Mg2HgTe3 [Cc] | a thermal average over PBEsol's bands (fitted to HSE06's, with spin-orbit coupling) | n-type conductivity effective mass from HSE06 bands 0.171 m₀
Bi3Se4 [R-3m] | r2SCAN+D4, for the best-conducting or the mean polarisation (remark: above a zero of ε1 at 1.23 eV that is too damped to count) | Epl of the lowest plasmon mode (best-conducting or average polarization) 7.43 eV